Task: estimate the r2SCAN+D3(BJ)-ATM result for ordered Na0.5Li0.5Ga4 (C2/m, monoclinic) (remark: doubtful: it includes the strain energy of another functional's geometry).
Answer: formation energy -0.17 eV per atom

Q: What does GGA-PBE give for TiGa3N4 (Pm-3m)?
A: The density of states within about 0.4 eV of the Fermi level is 0.275 states/eV per atom.

Q: What does GGA-PBE give for sulfur on the bromine site (SBr) (site 2 of 2) in Li3Cl2Br (P3m1, trigonal) (1 out of 8)?
A: The lattice constant a is 3.992 Å, the lattice constant c is 19.50 Å, the mean distance from the doped site to its 4 nearest neighbours is 2.462 Å and the change in volume per atom is -0.700 %.

Q: What does PBE0 give for selenium on the bromine site (SeBr) (site 2 of 2) in Cs2SnBr3I3 (Fmm2, orthorhombic) (1 out of 12)?
A: The computed widest gap near the Fermi level is 2.001 eV, the computed gap between filled and empty levels is 2.001 eV, the net spin moment of the cell is 1 μB and the largest spin moment on one atom is 0.434 μB.
In experiments on undoped Cs2SnBr3I3 (cubic, Fm-3m), the band gap is 1.43 eV.

Task: estimate the GGA-PBEsol result for a (110)-oriented slab of zirconium(IV) carbide (about 8 Å thick, with titanium in place of the outermost zirconium).
Answer: work function 4.12 eV

Task: estimate the rSCAN result for a neutral magnesium antisite on the zinc site (MgZn) in ordered Zn0.5Mg0.5Se0.5Te0.5 (P3m1, trigonal) (36-atom simulation cell).
Answer: computed widest gap near the Fermi level 1.036 eV and computed gap between filled and empty levels 1.036 eV

Q: What does GGA-PBEsol give for ThCr2Si2-type BaRu2As2?
A: The volume is 20.8 Å³ per atom.

Task: estimate the SevenNet-0 (machine-learned potential) result for ordered Hf0.5Zr0.5SO (Cmmm, orthorhombic).
Answer: bulk modulus 128 GPa

Task: estimate the GGA-PBEsol result for NiPd3GeSi3 (Pm, monoclinic).
Answer: mean distance from Ni to its 10 nearest neighbours 2.570 Å and mean distance from Pd to its 10 nearest neighbours 2.647 Å

Task: estimate the r²SCAN result for the (11-20) surface of CoPtSi4 (R-3m) (7.8 Å film) (remark: doubtful: it includes the strain energy of another functional's geometry).
Answer: surface energy 1.56 J/m²

Q: What does PBE0@PBE give for a freestanding sheet of diarsenic tritelluride (C2/m, monoclinic) (thickness of 2 layers)?
A: The electron affinity is 3.81 eV.

Q: What does GFN1-xTB (tight binding) give for Sn5GeSi2 (I-42m)?
A: The highest zone-centre vibration of the computed cell is 342.3 cm⁻¹ and the energy of mixing from Ge3Si and Sn3Si in the P-4m2 structure is -95.89 meV/atom.

Q: What does r2SCAN+D3(BJ) give for iodine on the selenium site (ISe) (site 1 of 4) in Pt3TeSSe4 (Cm, monoclinic) (1 out of 12)?
A: The lattice constant a is 12.43 Å, the lattice constant b is 3.764 Å, the lattice constant c is 8.635 Å, the mean distance from the doped site to its 3 nearest neighbours is 2.776 Å and the change in volume per atom is 3.082 %.

Q: What does revPBE give for CoMoSi4 (Cmmm)?
A: The density of states within about 0.4 eV of the Fermi level is 0.580 states/eV per atom, the spin polarisation near the Fermi level is -5.63 % and the largest spin moment on one atom is 0.499 μB.

Task: estimate the PET-OMat-S (machine-learned potential) result for zinc on the lithium site (ZnLi) in ilmenite-type lithium metaniobate (1 out of 8).
Answer: substitution energy 1.78 eV

Task: estimate the revPBE result for CoAg (R-3m).
Answer: density of states within about 0.2 eV of the Fermi level 0.966 states/eV per atom, mean Fermi velocity 3.539 10⁵ m/s, spin polarisation near the Fermi level -71.34 % and largest spin moment on one atom 1.802 μB